We ran PET-OMat-S (machine-learned potential) on Ti<sub>6</sub>Ta<sub>2</sub>Mo(0001) surface in #147 (film 8.4 angstroms in thickness) and found that its surface energy per unit area is 1.96 J/m2. We ran PBEsol on Ba<sub>2</sub>Y<sub>2</sub>O<sub>5</sub>(010) surface in #12 (film 8.5 angstroms in thickness) and found that its surface energy per unit area is 0.77 J/m2. When B2 PtAl(110) surface in #221 (film 4.3 angstroms in thickness) is calculated with PBEsol, the surface energy per unit area is 1.35 J/m2. We ran HISS on Ba<sub>3</sub>MgAg<sub>2</sub>(110) surface in #123 (film 8.6 angstroms in thickness) (remark: doubtful: it includes the strain energy of another functional's geometry) and found that its surface energy per unit area is 0.40 J/m2.